DFT results

Formula; Space group; System; Theory; Remark; Result
amorphous oxide with a metal composition of In:Ga:Zn = 2:1:2; -; "O atom (bonded to 3 In and 1 Ga; to 4 In without the defect; 3.46 Å from the defect) at an O vacancy holding two H (charge 0; as two H on metals; the missing O was bonded to 1 In, 1 Ga and 1 Zn; nearest metals Ga at 1.7 Å, Zn at 2.1 Å, In at 2.2 Å, Zn at 3.4 Å and Ga at 3.5 Å)"; DFT (r2SCAN); "such values missed their lab check; a learned potential made the glass"; "oxygen-17 quadrupolar coupling C_Q 3.04 MHz; electric-field-gradient (EFG) asymmetry η 0.76"
ZrCl₄ adsorbed on the hydroxylated (1-102) surface of α-Al₂O₃ carrying 4.1 terminal and 4.1 bridging OH per nm²; -; coverage 0.82 per nm², intact; r2SCAN+rVV10; "not checked against measurements; a bond of the surface opens"; adsorbate binding energy Eb (more negative = stronger binding) -3.43 eV
antimony-doped TiO₂ (anatase) with titanium vacancies (Ti sites per 12 f.u.: 4 substituted, 1 empty); -; lowest arrangement found, stress-free, space group P1, the ideal anatase cell's axes a ≤ b; DFT-PBEsol; "not checked against measurements; includes local shifts around the defects"; "mean polar off-centring of titanium along the a axis 0.019 Å; mean polar displacement Δ_Ti along b 0.023 Å; polar displacement parallel to c averaged over titanium sites 0.004 Å; polarization estimated from nominal ionic charges 3.0 μC/cm2"
NH₂ adsorbed on the Ir(211) surface with 1.6 preadsorbed acetylacetonate ligands per nm²; -; 1.82 nm² cell, acac: acetylacetonate; rev-vdW-DF2; "this method missed its lab check on clean surfaces; the layer has a lower arrangement that the search missed; the search may have missed a lower arrangement of the layer; the clean surface's cell may differ in width"; shift in adsorption energy vs. the clean surface (positive if weaker) 0.15 eV
diamond cubic Si; Fd-3m; Au on Si's site next to In on Si's site, charge +1, spin 1/2, about Cs symmetry, nucleus: Si with 3 Si at 2.33 to 2.37 Å and 1 Au at 2.43 Å, 4.15 Å from the atom with the most spin, mean of 2 alike; DD-PBE0 on HSE06 geometries; "rough, as it's sensitive to the k-mesh; the isotropic part lacks core polarization"; "isotropic hyperfine constant a(²⁹Si) -11.8 MHz; A_dip(²⁹Si) (A∥ = A_iso + 2A_dip) -7.63 MHz"
Ti(C₆H₆)_ads → Ti_ads + C₆H₆_ads step on the N/Ti-terminated TiN(100) surface; -; -; RPBE//rev-vdW-DF2; -; activation energy from the adsorbed reactant 2.05 eV
hexagonal lanthana; P-3m1; point defect Co(La), charge +1, spin 5/2, about C3v symmetry, nucleus: La with 7 O at 2.32 to 2.72 Å, 3.35 Å from the atom with the most spin, mean of 3 alike; r2SCAN on HSE06 geometries; -; spin-up minus spin-down electron count in the atom's Voronoi cell 0.001 electrons
hexagonal molybdenum phosphide; P-6m2; titanium diffusion by exchange with a vacancy, on Mo's site, paired with a vacancy of Mo, rich limits set by the pure elements or spontaneous vacancies, ignoring other compounds; PBEsol on r2SCAN geometries; "the same calculation in r2SCAN missed its lab check; a structure wasn't relaxed in its final electronic state; a saddle isn't fully relaxed; diffusion in real samples may be far faster"; "Q with thermal equilibrium vacancies (Mo-rich limit) 6.55 eV; Q with thermal equilibrium vacancies (P-rich limit) 5.03 eV"
vitreous WO₃; -; reaction W-O + H2 → W-H + H-O of one molecule with one W-O bond, at one 1.69 Å bond picked as typical, with the attacked W bonded to 5 O, and the leaving O to 1 W, with the molecule beside it, before it reacts; r2SCAN+rVV10; "a learned potential made the glass; its cells are open ones, with large voids"; "W–O distance (attacked atom to leaving atom) 1.69 Å; W(attacked)–H(attacking, from the molecule) distance 4.15 Å; distance d(H–H) between the molecule's attacking atom and the atom being transferred 0.75 Å; O···H distance (leaving atom to transferred atom) 3.30 Å"
orthorhombic hafnia; Pca2₁; point defect H(O), on the 4a site with 4 Hf + 3 O neighbours at a mean 2.33 Å; DFT (r2SCAN); this charge state isn't settled; "shortest H–Hf bond length, q = -4 1.93 Å; H dopant offset from the lattice site at q = -4 1.46 Å; shortest H–Hf bond length, q = -5 1.95 Å; H dopant offset from the lattice site at q = -5 1.47 Å"
monoclinic zirconium dioxide; -; Cl(O)-V(O) associate, charge +2, spin 1/2, on the O site with 3 Zr at a mean 2.09 Å and the O site with 3 Zr at a mean 2.09 Å, about C1 symmetry, nucleus: Zr with 5 O at 2.02 to 2.14 Å and 1 Cl at 2.43 Å, 3.61 Å from the atom with the most spin; PBEsol on HSE06 geometries; "not checked against measurements; the sign means little, as η is near 1"; quadrupole interaction constant eQV_zz/h for zirconium-91 49.8 MHz
beta-silicon nitride; P6₃/m; Al(Si)-B(Si) associate, in its lowest form at each charge; hybrid DFT (HSE06); "the supercell may bias an open shell's anisotropy; not checked against measurements"; "shift of the defect formation energy on -1.5% hydrostatic volume change, q = -1, Fermi level pinned at the valence band maximum -56 meV; shift of the defect formation energy on +1.5% hydrostatic volume change, q = -1, Fermi level pinned at the valence band maximum 48 meV; formation energy at -2% (001) biaxial strain relative to the unstrained crystal, charge state -1, Fermi level at the valence band maximum -101 meV; formation energy at +2% (001) biaxial strain relative to the unstrained crystal, charge state -1, Fermi level at the valence band maximum 0 meV; strain-induced shift in formation energy for the lowest-energy defect orientation, uniaxial stress along [100], -1% strain, q = -1, EF = E_VBM -36 meV; strain-induced shift in formation energy for the lowest-energy defect orientation, uniaxial stress along [100], +1% strain, q = -1, EF = E_VBM -14 meV"
reactant complex of the gas-phase abstraction Cu(dmap)2 + CH3 → Cu(CH3N(CH3)CHCH(CH3)O)(dmap) + CH4; -; "singlet; dmap: 1-dimethylamino-2-propoxide"; ωB97M-V//ωB97X-D3(BJ); not checked against measurements; enthalpy relative to the separated reactants at 298 K -28.1 kJ mol⁻¹
a-Ga-Zn-O (cation ratio Ga:Zn = 1:5); -; "Ga atom (bonded to 4 O; 2.37 Å from the defect) at an O vacancy holding one H (charge -1; as H on metal; the missing O was bonded to 1 Ga and 3 Zn; nearest metals Ga at 1.6 Å, Zn at 1.7 Å, Zn at 2.1 Å, Zn at 2.2 Å and Zn at 3.0 Å)"; HSE06 on r2SCAN geometries; "such values missed their lab check; a learned potential made the glass; it may ionize in a larger cell; metals trap two of the electrons, and in HSE06 such forms are almost never as stable as charge +1"; ⁷¹Ga quadrupolar coupling constant C_Q 17.5 MHz
Si etch reaction in which HF₂⁻(aq) accompanied by NH₄⁺(aq) cleaves the Si-Si bond of the model cluster SiH₂(OH)-SiH₃; -; 3 further explicit waters, etchant at 1 mol/L, its parts already together, associative path; r2SCAN-D4/SMD//B3LYP-D4; this method missed its lab check; "Gibbs free energy of the reactant complex relative to the separated reactants at 25 °C 11.5 kJ mol⁻¹; Gibbs energy change from the separated reactants to the first intermediate (adduct) at 25 °C 16.1 kJ mol⁻¹; ΔG‡(TS2) with respect to the separated reactants for Si–F bond formation at 25 °C 63.2 kJ mol⁻¹; relative Gibbs energy of the adduct INT2 (25 °C, separated reactants as zero) 44.2 kJ mol⁻¹; ΔG_rel(TS3) vs. separated reactants, Si-Si dissociation, 25 °C 70.8 kJ mol⁻¹; Gibbs energy at 25 °C of the third reaction intermediate (bond broken, new group bonded to the center) minus that of the separated reactants 47.2 kJ mol⁻¹"
elementary step SiH₂Cl₂(ads) → SiHCl₂(ads) + H(ads) on PF₃-precovered (2.9 nm⁻²) δ-Ni₂Si(100) with Ni termination, indexed in the b < a < c setting; -; 1.05 nm² cell; r2SCAN+rVV10//rev-vdW-DF2; "the same calculation in rev-vdW-DF2 missed its lab check on clean surfaces' barriers; the layer rearranges into a higher form than its reference, and a lower one may exist"; "transition-state energy relative to the separately adsorbed products 0.57 eV; energy of the activated complex relative to the reactant in the gas phase -1.63 eV; ΔΔE_TS (covered − clean, each vs. gas phase) 0.44 eV"